Q: What does HSE06 give for Ni_La in A-type La2O3 (charge 0, spin 3/2, about C3v symmetry, nucleus: O with 1 Ni at 1.86 Å and 3 La at 2.53 to 2.59 Å, 1.86 Å from the atom with the most spin, mean of 3 alike)?
A: The Fermi contact hyperfine coupling a_iso of ¹⁷O is -16.0 MHz, the axial component of the ¹⁷O hyperfine tensor, (A∥ − A_iso)/2 is 5.89 MHz, the e²qQ/h for ¹⁷O is -3.70 MHz, the quadrupolar asymmetry parameter ηQ is 0.52, the Voronoi atomic spin population ρ is 0.238 electrons and the s-projected spin magnetization within the atom's PAW sphere is 0.007 electrons.

Task: estimate the rev-vdW-DF2 result for I adsorbed on the Al/Rh-terminated (110) surface of RhAl with 7.9 preadsorbed P atoms per nm² (surface cell area 1.01 nm²) (remark: the layer has a lower arrangement that the search missed; the search may have missed a lower arrangement of the layer).
Answer: minimum adsorbate–surface I–Al distance 2.67 Å

Task: estimate the r2SCAN on r2SCAN+rVV10 geometries result for a C atom (in C4H12NSi; bonded to 3 H and N; one of 2 alike) of reacted SiMe3(NMe2) (split into C4H12NSi (on C) and CH3 (on C)) on bare diamond(100), with symmetric dimers (2×1) (adsorbate coverage of 0.99 per nm²) (remark: other products may be lower).
Answer: ground-state Bader charge of C 0.32 e, QTAIM charge of C in the presence of the core hole, including the hole's charge -0.79 e, number of electrons gained by the adsorbate on core-hole formation from Bader analysis, which overestimates the charge transfer 0.23 and full span of initial-state C 1s XPS shifts within the set of like atoms (highest − lowest) 0.08 eV

Q: What does r2SCAN ΔSCF give for an In atom (neighbours O at 2.03, 2.07, 2.15, 2.22 and 2.27 Å; nearest metal Ga at 3.01 Å; 2.2 Å from the defect) at an O vacancy (charge +2; the missing O was bonded to 1 In, 1 Ga and 1 Zn; nearest metals Zn at 1.9 Å, In at 2.2 Å, Zn at 2.5 Å, Ga at 3.1 Å and Zn at 3.4 Å) in amorphous InGaZnO4 generated with a cooling rate of 270 K/ps (remark: not checked against measurements; a learned potential made the glass; includes a lasting rearrangement of the glass; without the cell's charged background, about 0.2 eV higher per unit of positive charge)?
A: The In 3d XPS binding energy shift vs. the mean over In atoms in the defect-free film is 0.14 eV.

Task: estimate the PBEsol result for the band of the less bonded S-H stretch of hydrogen-bonded SH2 bonded to Zn (one mode per cell) at the reacting site before the step S-H* + SiMe3(NMe2) → S-SiMe3* + HNMe2 on zinc-blende ZnS(110) slab bearing two intact H2S, one SH and one H for every three surface Zn atoms (cell area 1.2 nm²).
Answer: ⟨d⟩ of the stretching bonds 1.391 Å

Q: What does RPBE//rev-vdW-DF2 give for the dissociation of adsorbed AlI3 into adsorbed AlI2 and I on the Br-covered, Al-terminated Al3Ti(110) surface (8.6 Br nm⁻²) (surface cell area 1.4 nm²) (remark: the layer has a lower arrangement that the search missed; the surface itself rearranges; counts from the reactant's rearranged layer; the top may be too high, as its layer is in a higher form than the reactant's; may include a further rebuilding of the surface; it binds differently on the clean surface)?
A: The change in apparent activation energy relative to the clean surface, both measured from the gas phase is 3.33 eV.

Q: What does optB88-vdW//rev-vdW-DF2 give for the reaction CH3CH2OH* → CH3CHOH* + H* on Rh(111) precovered with 3.0 CH2CHCH2 per nm² (1.01 nm² cell) (remark: the same calculation in rev-vdW-DF2 missed its lab check on clean surfaces' barriers; it binds differently on the clean surface)?
A: The change in apparent activation energy relative to the clean surface, both measured from the gas phase is 0.17 eV.

Task: estimate the DD-PBE0 on HSE06 geometries result for Pt_Zr in monoclinic ZrO2 (P2_1/c) (charge -1, spin 1/2, about C1 symmetry, nucleus: Pt with 6 O at 1.98 to 2.29 Å, part of the defect and with the most spin) (remark: transition-metal guests' couplings missed their lab check; this charge is never the stable one; the orbital term is left out, and may be large).
Answer: ¹⁹⁵Pt dipolar hyperfine constant A_dip (A∥ = A_iso + 2A_dip) 247 MHz